Relaxed structures from a DFT study of Be on Si's site at the Si core of the basal 30° Shockley partial in SiC (P63mc)

They can include metastable forms and reference structures, such as a clean host or a free molecule. Learned potentials proposed many of the starting structures, and made any amorphous part.

The defect in the perfect supercell (BeC448Si447, charge +2), relaxed in r2SCAN:
896
Lattice="18.6574 -20.1532 -1.5388 18.6574 20.1532 1.5388 0 0 12.3107" pbc="T T T"
Si 17.781 -17.643 -0.024
C 17.768 -15.738 0.003
Si 15.996 -15.115 -0.001
Si 21.321 -15.115 -0.004
C 15.992 -13.227 0
C 21.323 -13.226 0
Si 14.216 -12.596 -0.001
Si 19.546 -12.595 -0.001
Si 24.876 -12.596 -0.001
C 14.215 -10.702 0
C 19.546 -10.701 0
C 24.877 -10.702 0
Si 10.662 -10.079 0
Si 15.993 -10.078 0
Si 21.323 -10.077 0.001
Si 26.654 -10.078 0.001
C 10.661 -8.19 -0.001
C 15.992 -8.189 -0.001
C 21.323 -8.189 0
C 26.654 -8.19 0
Si 7.108 -7.56 0
Si 12.439 -7.559 0
Si 17.77 -7.558 0
Si 23.101 -7.559 0
Si 28.431 -7.56 0.001
C 7.107 -5.666 -0.001
C 12.438 -5.664 -0.001
C 17.769 -5.664 0
C 23.101 -5.664 0
C 28.432 -5.665 0
Si 5.329 -5.042 -0.002
Si 10.66 -5.041 -0.001
Si 15.992 -5.04 -0.001
Si 21.323 -5.04 -0.001
Si 26.655 -5.041 0
Si 31.987 -5.042 0
C 5.331 -3.153 -0.002
C 10.661 -3.152 -0.001
C 15.992 -3.152 -0.001
C 21.324 -3.152 0
C 26.656 -3.152 0
C 31.988 -3.153 0.001
Si 3.551 -2.521 -0.004
Si 8.883 -2.521 -0.002
Si 14.215 -2.521 -0.001
Si 19.546 -2.521 0
Si 24.878 -2.521 0
Si 30.211 -2.521 0.001
C 3.557 -0.628 -0.007
C 8.884 -0.626 -0.002
C 14.215 -0.626 -0.001
C 19.547 -0.626 0
C 24.879 -0.626 0
C 30.212 -0.627 0.001
C 35.532 -0.64 0.008
Si 10.662 -0.002 -0.001
Si 15.993 -0.002 0
Si 21.325 -0.002 0
Si 26.657 -0.001 0
Si 31.994 0 0.002
C 18.654 -18.26 1.538
Si 20.433 -17.634 1.536
C 15.105 -15.74 1.539
C 20.434 -15.74 1.537
Si 18.655 -15.114 1.535
C 13.328 -13.228 1.539
C 18.658 -13.226 1.539
C 23.988 -13.227 1.539
Si 16.881 -12.595 1.538
Si 22.211 -12.595 1.538
C 11.55 -10.702 1.539
C 16.881 -10.701 1.539
C 22.212 -10.701 1.539
Si 13.328 -10.078 1.539
Si 18.658 -10.077 1.539
Si 23.989 -10.078 1.539
C 7.996 -8.191 1.538
C 13.327 -8.19 1.538
C 18.658 -8.189 1.539
C 23.989 -8.19 1.539
C 29.32 -8.191 1.539
Si 9.773 -7.559 1.538
Si 15.104 -7.558 1.539
Si 20.435 -7.558 1.539
Si 25.766 -7.559 1.539
C 9.772 -5.665 1.538
C 15.103 -5.664 1.538
C 20.435 -5.664 1.539
C 25.766 -5.664 1.539
C 31.097 -5.666 1.539
Si 7.995 -5.041 1.537
Si 13.326 -5.04 1.538
Si 18.657 -5.04 1.538
Si 23.989 -5.04 1.539
Si 29.321 -5.041 1.539
C 7.995 -3.152 1.537
C 13.326 -3.152 1.538
C 18.658 -3.152 1.539
C 23.99 -3.152 1.539
C 29.321 -3.152 1.539
Si 6.217 -2.521 1.537
Si 11.549 -2.521 1.538
Si 16.88 -2.521 1.538
Si 22.212 -2.521 1.539
Si 27.544 -2.521 1.539
Si 32.877 -2.518 1.539
C 6.219 -0.626 1.535
C 11.549 -0.626 1.538
C 16.881 -0.626 1.538
C 22.213 -0.626 1.539
C 27.545 -0.626 1.539
C 32.875 -0.626 1.543
Si 2.669 0.016 1.514
Si 7.997 -0.001 1.536
Si 13.327 -0.002 1.538
Si 18.659 -0.002 1.539
Si 23.991 -0.002 1.539
Si 29.324 -0.001 1.54
Si 34.674 0.001 1.52
C 2.664 1.893 1.534
C 7.995 1.887 1.537
C 13.326 1.886 1.538
C 18.658 1.886 1.539
C 23.99 1.886 1.539
C 29.322 1.887 1.539
C 34.651 1.887 1.538
Si 4.441 2.523 1.535
Si 9.773 2.519 1.538
Si 15.104 2.518 1.538
Si 20.436 2.517 1.539
Si 25.767 2.518 1.539
Si 31.099 2.519 1.539
C 4.443 4.415 1.538
C 9.772 4.412 1.538
C 15.103 4.411 1.538
C 20.435 4.411 1.539
C 25.767 4.412 1.538
C 31.098 4.413 1.538
Si 7.995 5.038 1.538
Si 13.326 5.036 1.538
Si 18.657 5.035 1.538
Si 23.989 5.036 1.538
Si 29.321 5.037 1.538
C 7.996 6.925 1.538
C 13.327 6.924 1.539
C 18.658 6.923 1.539
C 23.989 6.924 1.539
C 29.32 6.925 1.539
Si 11.55 7.556 1.538
Si 16.881 7.554 1.538
Si 22.212 7.555 1.538
Si 27.543 7.556 1.538
C 11.55 9.45 1.539
C 16.881 9.448 1.539
C 22.212 9.448 1.539
C 27.543 9.45 1.539
Si 13.328 10.073 1.54
Si 18.659 10.071 1.54
Si 23.989 10.073 1.539
C 13.328 11.962 1.539
C 18.658 11.958 1.539
C 23.989 11.961 1.538
Si 15.105 12.592 1.54
Si 20.435 12.59 1.539
C 15.105 14.486 1.539
C 20.435 14.482 1.538
Si 18.657 15.108 1.537
C 18.657 16.993 1.536
Si 16.885 17.659 1.541
C 0.946 -0.675 1.643
Si 17.769 -17.63 3.077
C 17.769 -15.738 3.078
Si 15.992 -15.114 3.076
Si 21.321 -15.115 3.075
C 15.993 -13.227 3.078
C 21.323 -13.227 3.077
Si 14.216 -12.596 3.077
Si 19.546 -12.595 3.077
Si 24.876 -12.596 3.077
C 14.216 -10.702 3.077
C 19.547 -10.701 3.078
C 24.877 -10.702 3.078
Si 10.662 -10.079 3.078
Si 15.993 -10.077 3.078
Si 21.323 -10.077 3.078
Si 26.654 -10.078 3.078
C 10.661 -8.19 3.077
C 15.992 -8.189 3.077
C 21.323 -8.189 3.078
C 26.654 -8.19 3.078
Si 7.108 -7.56 3.077
Si 12.439 -7.559 3.078
Si 17.77 -7.558 3.078
Si 23.101 -7.558 3.078
Si 28.432 -7.559 3.078
C 7.107 -5.665 3.077
C 12.438 -5.664 3.077
C 17.769 -5.664 3.077
C 23.101 -5.664 3.078
C 28.432 -5.665 3.078
Si 5.329 -5.042 3.076
Si 10.66 -5.041 3.076
Si 15.992 -5.04 3.077
Si 21.323 -5.04 3.077
Si 26.655 -5.041 3.078
Si 31.986 -5.042 3.077
C 5.329 -3.153 3.075
C 10.66 -3.152 3.077
C 15.992 -3.152 3.077
C 21.324 -3.152 3.078
C 26.656 -3.152 3.078
C 31.986 -3.153 3.079
Si 3.549 -2.523 3.073
Si 8.883 -2.521 3.076
Si 14.215 -2.521 3.077
Si 19.546 -2.521 3.077
Si 24.878 -2.521 3.078
Si 30.21 -2.521 3.077
C 3.552 -0.628 3.074
C 8.883 -0.626 3.076
C 14.215 -0.626 3.077
C 19.547 -0.626 3.078
C 24.879 -0.626 3.078
C 30.21 -0.627 3.078
C 35.531 -0.629 3.081
Si 5.333 0.002 3.071
Si 10.662 -0.001 3.077
Si 15.993 -0.002 3.077
Si 21.325 -0.002 3.078
Si 26.657 -0.001 3.078
Si 31.99 0.001 3.079
Si 37.293 0.016 3.072
C 5.329 1.888 3.075
C 10.66 1.886 3.077
C 15.992 1.886 3.077
C 21.324 1.886 3.078
C 26.656 1.886 3.078
C 31.987 1.887 3.078
Si 7.108 2.52 3.076
Si 12.439 2.518 3.077
Si 17.77 2.517 3.078
Si 23.101 2.518 3.078
Si 28.433 2.519 3.078
Si 33.767 2.519 3.075
C 7.107 4.413 3.077
C 12.438 4.412 3.077
C 17.769 4.411 3.077
C 23.101 4.411 3.077
C 28.432 4.412 3.077
Si 5.33 5.039 3.076
Si 10.661 5.037 3.077
Si 15.992 5.035 3.077
Si 21.323 5.035 3.077
Si 26.654 5.037 3.077
Si 31.986 5.038 3.077
C 10.661 6.924 3.077
C 15.992 6.923 3.078
C 21.324 6.923 3.078
C 26.655 6.924 3.077
Si 8.884 7.557 3.077
Si 14.215 7.555 3.077
Si 19.546 7.554 3.077
Si 24.877 7.555 3.077
Si 30.208 7.557 3.077
C 14.216 9.449 3.078
C 19.547 9.448 3.078
C 24.877 9.449 3.078
C 8.885 9.45 3.078
Si 10.662 10.074 3.078
Si 15.993 10.072 3.079
Si 21.324 10.072 3.078
Si 26.654 10.074 3.078
C 15.993 11.96 3.078
C 21.324 11.96 3.078
Si 12.44 12.593 3.078
Si 17.77 12.589 3.078
Si 23.101 12.591 3.077
C 17.769 14.482 3.078
C 23.101 14.485 3.077
Si 15.994 15.112 3.077
Si 21.322 15.105 3.075
C 15.995 16.997 3.079
C 21.326 16.991 3.074
Si 19.54 17.619 3.074
C 18.656 -18.265 4.616
Si 20.434 -17.634 4.616
C 15.105 -15.74 4.617
C 20.434 -15.74 4.615
Si 18.657 -15.114 4.616
C 13.328 -13.228 4.616
C 18.658 -13.227 4.616
C 23.988 -13.228 4.616
Si 16.881 -12.595 4.616
Si 22.211 -12.596 4.616
C 11.55 -10.702 4.616
C 16.881 -10.701 4.616
C 22.212 -10.702 4.616
Si 13.328 -10.078 4.617
Si 18.658 -10.077 4.617
Si 23.989 -10.078 4.617
C 7.996 -8.191 4.616
C 13.327 -8.19 4.616
C 18.658 -8.189 4.616
C 23.989 -8.19 4.617
C 29.32 -8.191 4.617
Si 9.773 -7.559 4.616
Si 15.104 -7.558 4.617
Si 20.435 -7.558 4.617
Si 25.766 -7.559 4.617
C 9.772 -5.664 4.615
C 15.103 -5.664 4.616
C 20.435 -5.664 4.616
C 25.766 -5.664 4.617
C 31.097 -5.665 4.617
Si 7.994 -5.041 4.615
Si 13.326 -5.04 4.615
Si 18.657 -5.04 4.616
Si 23.989 -5.04 4.616
Si 29.32 -5.041 4.616
C 7.994 -3.152 4.615
C 13.326 -3.152 4.616
C 18.658 -3.152 4.616
C 23.99 -3.152 4.617
C 29.321 -3.152 4.617
Si 6.216 -2.522 4.615
Si 11.549 -2.521 4.615
Si 16.881 -2.52 4.616
Si 22.212 -2.521 4.616
Si 27.544 -2.521 4.616
Si 32.873 -2.521 4.617
C 0.885 -0.628 4.617
C 6.215 -0.627 4.614
C 11.549 -0.626 4.615
C 16.881 -0.626 4.616
C 22.214 -0.626 4.617
C 27.545 -0.626 4.617
C 32.872 -0.627 4.619
Si 2.661 0.002 4.612
Si 7.996 0 4.614
Si 13.327 -0.002 4.616
Si 18.659 -0.002 4.616
Si 23.991 -0.002 4.617
Si 29.323 -0.001 4.618
Si 34.648 0 4.618
C 2.664 1.887 4.614
C 7.994 1.886 4.615
C 13.326 1.886 4.616
C 18.658 1.886 4.616
C 23.99 1.886 4.617
C 29.322 1.886 4.617
C 34.65 1.887 4.617
Si 4.441 2.52 4.615
Si 9.773 2.519 4.615
Si 15.104 2.518 4.616
Si 20.436 2.517 4.617
Si 25.767 2.518 4.617
Si 31.099 2.52 4.617
C 4.442 4.413 4.615
C 9.772 4.412 4.616
C 15.103 4.411 4.616
C 20.435 4.411 4.616
C 25.767 4.412 4.616
C 31.097 4.413 4.617
Si 7.995 5.038 4.615
Si 13.326 5.036 4.616
Si 18.657 5.035 4.616
Si 23.989 5.036 4.616
Si 29.32 5.038 4.616
C 7.996 6.925 4.616
C 13.327 6.924 4.617
C 18.658 6.923 4.617
C 23.989 6.924 4.616
C 29.32 6.925 4.616
Si 11.55 7.556 4.616
Si 16.881 7.554 4.616
Si 22.212 7.555 4.616
Si 27.543 7.556 4.616
C 11.55 9.45 4.617
C 16.881 9.448 4.617
C 22.212 9.448 4.617
C 27.543 9.45 4.616
Si 13.328 10.073 4.617
Si 18.659 10.071 4.617
Si 23.989 10.073 4.617
C 13.328 11.961 4.617
C 18.658 11.959 4.617
C 23.988 11.961 4.616
Si 15.105 12.592 4.617
Si 20.435 12.59 4.617
C 15.105 14.486 4.617
C 20.434 14.484 4.616
Si 18.655 15.105 4.616
C 18.652 16.99 4.619
Si 16.878 17.631 4.616
Si 17.772 -17.634 6.161
C 17.77 -15.74 6.155
Si 15.993 -15.115 6.156
Si 21.321 -15.115 6.155
C 15.993 -13.227 6.155
C 21.323 -13.227 6.155
Si 14.216 -12.596 6.155
Si 19.546 -12.595 6.155
Si 24.876 -12.596 6.154
C 14.216 -10.702 6.155
C 19.547 -10.701 6.155
C 24.877 -10.702 6.155
Si 10.662 -10.079 6.156
Si 15.993 -10.078 6.156
Si 21.324 -10.077 6.156
Si 26.654 -10.078 6.156
C 10.661 -8.19 6.155
C 15.992 -8.189 6.155
C 21.323 -8.189 6.155
C 26.654 -8.19 6.155
Si 7.108 -7.56 6.155
Si 12.439 -7.559 6.155
Si 17.77 -7.558 6.155
Si 23.101 -7.558 6.156
Si 28.432 -7.559 6.156
C 7.107 -5.665 6.154
C 12.437 -5.664 6.155
C 17.769 -5.664 6.155
C 23.101 -5.664 6.155
C 28.432 -5.665 6.156
Si 5.329 -5.042 6.154
Si 10.66 -5.041 6.154
Si 15.991 -5.04 6.154
Si 21.323 -5.04 6.155
Si 26.655 -5.041 6.155
Si 31.985 -5.042 6.156
C 5.329 -3.153 6.154
C 10.66 -3.152 6.154
C 15.992 -3.152 6.155
C 21.324 -3.152 6.155
C 26.656 -3.152 6.156
C 31.986 -3.153 6.157
Si 3.55 -2.522 6.154
Si 8.882 -2.521 6.154
Si 14.215 -2.521 6.154
Si 19.546 -2.521 6.155
Si 24.878 -2.521 6.155
Si 30.209 -2.521 6.156
C 3.551 -0.627 6.152
C 8.882 -0.627 6.153
C 14.215 -0.626 6.155
C 19.547 -0.626 6.155
C 24.88 -0.626 6.156
C 30.209 -0.626 6.157
C 35.536 -0.627 6.156
Si 5.328 0 6.154
Si 10.661 -0.001 6.154
Si 15.993 -0.002 6.155
Si 21.325 -0.002 6.155
Si 26.657 -0.001 6.156
Si 31.987 -0.001 6.157
Si 37.308 0.003 6.159
C 5.329 1.887 6.153
C 10.66 1.886 6.154
C 15.992 1.886 6.155
C 21.324 1.886 6.155
C 26.656 1.886 6.155
C 31.986 1.886 6.156
Si 7.107 2.519 6.154
Si 12.438 2.518 6.155
Si 17.77 2.517 6.155
Si 23.101 2.518 6.155
Si 28.433 2.519 6.156
Si 33.764 2.52 6.157
C 7.107 4.412 6.154
C 12.438 4.411 6.155
C 17.769 4.411 6.155
C 23.101 4.411 6.155
C 28.432 4.412 6.155
Si 5.329 5.038 6.154
Si 10.661 5.037 6.154
Si 15.992 5.036 6.155
Si 21.323 5.035 6.155
Si 26.654 5.037 6.155
Si 31.985 5.038 6.155
C 10.661 6.924 6.155
C 15.992 6.923 6.155
C 21.324 6.923 6.155
C 26.655 6.924 6.155
Si 8.884 7.557 6.154
Si 14.215 7.555 6.155
Si 19.546 7.554 6.155
Si 24.877 7.555 6.155
Si 30.208 7.557 6.155
C 14.216 9.449 6.156
C 19.547 9.448 6.156
C 24.877 9.449 6.155
C 8.885 9.45 6.155
Si 10.662 10.074 6.156
Si 15.993 10.072 6.156
Si 21.324 10.072 6.156
Si 26.654 10.074 6.156
C 15.993 11.96 6.156
C 21.323 11.961 6.155
Si 12.44 12.593 6.156
Si 17.77 12.59 6.157
Si 23.1 12.592 6.155
C 17.768 14.484 6.157
C 23.099 14.487 6.154
Si 15.992 15.111 6.156
Si 21.321 15.11 6.154
C 15.992 16.999 6.157
C 21.321 17 6.153
Si 19.543 17.63 6.152
C 18.658 -18.267 7.696
Si 20.433 -17.634 7.696
C 15.105 -15.74 7.694
C 20.435 -15.74 7.693
Si 18.657 -15.115 7.695
C 13.328 -13.228 7.694
C 18.658 -13.227 7.694
C 23.988 -13.228 7.694
Si 16.881 -12.596 7.694
Si 22.211 -12.595 7.693
C 11.55 -10.702 7.694
C 16.881 -10.701 7.694
C 22.212 -10.701 7.694
Si 13.328 -10.078 7.694
Si 18.658 -10.077 7.695
Si 23.989 -10.078 7.695
C 7.996 -8.191 7.693
C 13.327 -8.19 7.693
C 18.658 -8.189 7.694
C 23.989 -8.19 7.694
C 29.32 -8.191 7.694
Si 9.773 -7.559 7.694
Si 15.104 -7.559 7.694
Si 20.435 -7.558 7.694
Si 25.766 -7.559 7.695
C 9.772 -5.665 7.693
C 15.103 -5.664 7.694
C 20.435 -5.664 7.694
C 25.766 -5.664 7.694
C 31.097 -5.665 7.695
Si 7.994 -5.041 7.693
Si 13.326 -5.04 7.693
Si 18.657 -5.04 7.694
Si 23.989 -5.04 7.694
Si 29.32 -5.041 7.695
C 7.994 -3.152 7.693
C 13.326 -3.152 7.693
C 18.658 -3.152 7.694
C 23.99 -3.152 7.694
C 29.321 -3.152 7.695
Si 6.216 -2.521 7.692
Si 11.549 -2.521 7.693
Si 16.881 -2.52 7.694
Si 22.212 -2.521 7.694
Si 27.544 -2.521 7.695
Si 32.874 -2.521 7.696
C 0.887 -0.627 7.691
C 6.217 -0.627 7.692
C 11.549 -0.626 7.693
C 16.881 -0.626 7.694
C 22.213 -0.626 7.694
C 27.545 -0.626 7.695
C 32.875 -0.627 7.695
Si 2.663 0 7.696
Si 7.995 -0.001 7.693
Si 13.327 -0.002 7.693
Si 18.659 -0.002 7.694
Si 23.991 -0.002 7.695
Si 29.323 -0.001 7.695
Si 34.653 -0.001 7.699
C 2.664 1.887 7.692
C 7.994 1.886 7.693
C 13.326 1.886 7.694
C 18.658 1.886 7.694
C 23.99 1.886 7.694
C 29.322 1.886 7.695
C 34.651 1.886 7.696
Si 4.441 2.519 7.693
Si 9.773 2.519 7.694
Si 15.104 2.518 7.694
Si 20.436 2.517 7.694
Si 25.767 2.518 7.695
Si 31.099 2.52 7.696
C 4.442 4.413 7.693
C 9.772 4.412 7.693
C 15.103 4.411 7.694
C 20.435 4.411 7.694
C 25.767 4.412 7.694
C 31.097 4.413 7.694
Si 7.995 5.037 7.693
Si 13.326 5.036 7.693
Si 18.658 5.035 7.694
Si 23.989 5.036 7.694
Si 29.32 5.038 7.694
C 7.996 6.925 7.694
C 13.327 6.924 7.694
C 18.658 6.923 7.694
C 23.989 6.924 7.694
C 29.32 6.925 7.694
Si 11.55 7.556 7.694
Si 16.881 7.554 7.694
Si 22.212 7.555 7.694
Si 27.543 7.556 7.694
C 11.55 9.45 7.694
C 16.881 9.448 7.695
C 22.212 9.449 7.694
C 27.543 9.45 7.694
Si 13.328 10.073 7.695
Si 18.659 10.072 7.695
Si 23.989 10.073 7.695
C 13.328 11.962 7.695
C 18.659 11.96 7.695
C 23.988 11.962 7.694
Si 15.105 12.592 7.695
Si 20.435 12.592 7.694
C 15.104 14.486 7.695
C 20.434 14.487 7.694
Si 18.657 15.111 7.694
C 18.657 17 7.694
Si 16.881 17.632 7.695
C 17.769 -15.738 9.23
Si 15.996 -15.116 9.232
Si 21.321 -15.115 9.234
C 15.992 -13.227 9.233
C 21.323 -13.227 9.232
Si 14.216 -12.596 9.232
Si 19.546 -12.596 9.233
Si 24.876 -12.596 9.232
C 14.215 -10.702 9.233
C 19.546 -10.701 9.233
C 24.877 -10.702 9.233
Si 10.662 -10.079 9.233
Si 15.993 -10.078 9.233
Si 21.323 -10.078 9.234
Si 26.654 -10.079 9.234
C 10.661 -8.19 9.232
C 15.992 -8.189 9.232
C 21.323 -8.189 9.233
C 26.654 -8.19 9.233
Si 7.108 -7.56 9.233
Si 12.439 -7.559 9.233
Si 17.77 -7.558 9.233
Si 23.101 -7.559 9.233
Si 28.432 -7.56 9.234
C 7.107 -5.665 9.232
C 12.438 -5.664 9.232
C 17.769 -5.664 9.233
C 23.101 -5.664 9.233
C 28.432 -5.665 9.234
Si 5.329 -5.041 9.232
Si 10.66 -5.041 9.232
Si 15.992 -5.04 9.232
Si 21.323 -5.04 9.232
Si 26.654 -5.041 9.233
Si 31.986 -5.042 9.234
C 5.329 -3.153 9.232
C 10.661 -3.152 9.232
C 15.992 -3.152 9.232
C 21.324 -3.152 9.233
C 26.656 -3.152 9.234
C 31.987 -3.153 9.235
Si 3.549 -2.518 9.234
Si 8.883 -2.521 9.231
Si 14.215 -2.521 9.232
Si 19.546 -2.521 9.233
Si 24.878 -2.521 9.233
Si 30.21 -2.521 9.235
C 3.554 -0.625 9.232
C 8.884 -0.626 9.231
C 14.215 -0.626 9.232
C 19.547 -0.626 9.233
C 24.879 -0.626 9.233
C 30.212 -0.627 9.235
C 35.54 -0.629 9.234
Si 5.328 0 9.233
Si 10.662 -0.002 9.232
Si 15.993 -0.002 9.233
Si 21.325 -0.002 9.233
Si 26.657 -0.001 9.234
Si 31.992 0.001 9.234
C 5.329 1.887 9.232
C 10.66 1.886 9.232
C 15.992 1.886 9.233
C 21.324 1.886 9.233
C 26.656 1.886 9.233
C 31.988 1.887 9.234
Si 7.107 2.519 9.232
Si 12.439 2.518 9.233
Si 17.77 2.517 9.233
Si 23.101 2.518 9.233
Si 28.433 2.519 9.234
Si 33.768 2.519 9.237
C 7.107 4.412 9.232
C 12.438 4.412 9.232
C 17.769 4.411 9.233
C 23.101 4.411 9.233
C 28.432 4.412 9.233
Si 5.329 5.038 9.232
Si 10.661 5.037 9.232
Si 15.992 5.036 9.232
Si 21.323 5.036 9.232
Si 26.654 5.037 9.232
Si 31.986 5.038 9.233
C 10.662 6.924 9.233
C 15.992 6.923 9.233
C 21.324 6.923 9.233
C 26.655 6.924 9.233
Si 8.884 7.557 9.232
Si 14.216 7.555 9.233
Si 19.546 7.554 9.233
Si 24.877 7.556 9.232
Si 30.208 7.557 9.232
C 14.216 9.449 9.233
C 19.547 9.448 9.233
C 24.877 9.45 9.233
C 8.885 9.45 9.233
Si 10.662 10.074 9.234
Si 15.993 10.072 9.234
Si 21.324 10.073 9.234
Si 26.654 10.074 9.233
C 15.993 11.961 9.233
C 21.323 11.961 9.233
Si 12.44 12.593 9.234
Si 17.77 12.591 9.234
Si 23.1 12.593 9.233
C 17.769 14.486 9.233
C 23.099 14.488 9.232
Si 15.993 15.111 9.234
Si 21.322 15.112 9.233
C 15.993 16.999 9.234
C 21.322 17 9.232
Si 19.544 17.633 9.236
Si 17.785 -17.642 9.254
Si 0.008 -0.002 9.259
Be 18.571 -20.054 10.601
C 18.659 -18.266 10.777
Si 20.409 -17.643 10.767
C 15.105 -15.74 10.772
C 20.439 -15.739 10.771
Si 18.658 -15.119 10.771
C 13.328 -13.228 10.772
C 18.658 -13.227 10.772
C 23.988 -13.227 10.771
Si 16.882 -12.596 10.771
Si 22.21 -12.596 10.771
C 11.55 -10.702 10.772
C 16.881 -10.701 10.772
C 22.212 -10.701 10.772
Si 13.328 -10.078 10.772
Si 18.658 -10.077 10.772
Si 23.989 -10.078 10.772
C 7.996 -8.191 10.771
C 13.327 -8.19 10.771
C 18.658 -8.189 10.771
C 23.989 -8.19 10.772
C 29.32 -8.191 10.772
Si 9.773 -7.559 10.772
Si 15.104 -7.559 10.772
Si 20.435 -7.558 10.772
Si 25.766 -7.559 10.772
C 9.772 -5.665 10.771
C 15.103 -5.664 10.771
C 20.435 -5.664 10.772
C 25.766 -5.664 10.772
C 31.097 -5.666 10.772
Si 7.995 -5.041 10.77
Si 13.326 -5.04 10.771
Si 18.657 -5.04 10.771
Si 23.989 -5.04 10.772
Si 29.321 -5.041 10.772
C 7.995 -3.152 10.77
C 13.326 -3.152 10.771
C 18.658 -3.152 10.772
C 23.99 -3.152 10.772
C 29.321 -3.152 10.773
Si 6.217 -2.521 10.769
Si 11.549 -2.521 10.771
Si 16.88 -2.521 10.771
Si 22.212 -2.521 10.772
Si 27.544 -2.521 10.773
Si 32.879 -2.52 10.775
C 0.893 -0.637 10.77
C 6.22 -0.627 10.769
C 11.549 -0.626 10.771
C 16.881 -0.626 10.771
C 22.213 -0.626 10.772
C 27.546 -0.626 10.773
C 32.877 -0.627 10.773
Si 2.636 -0.001 10.776
Si 7.997 -0.001 10.77
Si 13.327 -0.002 10.771
Si 18.659 -0.002 10.772
Si 23.991 -0.002 10.772
Si 29.324 -0.001 10.773
Si 34.678 -0.001 10.79
C 2.663 1.887 10.771
C 7.995 1.886 10.771
C 13.326 1.886 10.771
C 18.658 1.886 10.772
C 23.99 1.886 10.772
C 29.322 1.887 10.772
C 34.654 1.887 10.774
Si 4.437 2.519 10.771
Si 9.773 2.519 10.771
Si 15.104 2.518 10.772
Si 20.436 2.517 10.772
Si 25.767 2.518 10.772
Si 31.099 2.519 10.773
C 4.442 4.413 10.771
C 9.772 4.412 10.771
C 15.103 4.411 10.771
C 20.435 4.411 10.771
C 25.767 4.412 10.772
C 31.098 4.412 10.772
Si 7.995 5.038 10.77
Si 13.326 5.036 10.771
Si 18.657 5.035 10.771
Si 23.989 5.036 10.771
Si 29.321 5.037 10.771
C 7.996 6.925 10.771
C 13.327 6.924 10.772
C 18.658 6.923 10.772
C 23.989 6.924 10.772
C 29.32 6.925 10.771
Si 11.55 7.556 10.771
Si 16.881 7.554 10.771
Si 22.212 7.555 10.771
Si 27.543 7.556 10.771
C 11.55 9.45 10.772
C 16.881 9.448 10.772
C 22.212 9.449 10.772
C 27.543 9.45 10.772
Si 13.328 10.073 10.773
Si 18.659 10.072 10.773
Si 23.989 10.073 10.772
C 13.328 11.962 10.772
C 18.658 11.96 10.772
C 23.988 11.962 10.771
Si 15.105 12.592 10.773
Si 20.435 12.592 10.772
C 15.105 14.486 10.772
C 20.434 14.486 10.771
Si 18.657 15.113 10.773
C 18.657 16.997 10.774
Si 16.883 17.633 10.774
Si 5.331 0 12.305
C 5.329 1.887 12.308
C 10.661 1.886 12.31
C 15.992 1.886 12.31
C 21.324 1.886 12.311
C 26.656 1.886 12.311
C 31.987 1.887 12.311
Si 7.107 2.52 12.309
Si 12.439 2.518 12.31
Si 17.77 2.517 12.311
Si 23.101 2.518 12.311
Si 28.433 2.519 12.311
Si 33.768 2.518 12.311
C 7.107 4.413 12.309
C 12.438 4.412 12.31
C 17.769 4.411 12.31
C 23.101 4.411 12.31
C 28.432 4.412 12.31
Si 5.329 5.039 12.309
Si 10.661 5.037 12.31
Si 15.992 5.035 12.31
Si 21.323 5.035 12.31
Si 26.655 5.037 12.31
Si 31.987 5.038 12.31
C 10.662 6.924 12.31
C 15.993 6.923 12.311
C 21.324 6.923 12.311
C 26.655 6.924 12.31
Si 8.884 7.557 12.31
Si 14.215 7.555 12.31
Si 19.546 7.554 12.31
Si 24.877 7.555 12.31
Si 30.208 7.557 12.31
C 14.216 9.449 12.311
C 19.547 9.448 12.311
C 24.877 9.449 12.31
C 8.885 9.45 12.311
Si 10.662 10.074 12.311
Si 15.993 10.072 12.312
Si 21.324 10.072 12.311
Si 26.654 10.074 12.311
C 15.993 11.96 12.311
C 21.324 11.96 12.31
Si 12.44 12.593 12.312
Si 17.77 12.59 12.311
Si 23.1 12.592 12.31
C 17.77 14.484 12.31
C 23.099 14.486 12.31
Si 15.995 15.112 12.312
Si 21.32 15.113 12.31
C 15.997 16.996 12.311
C 21.322 16.998 12.311
Si 19.542 17.662 12.315
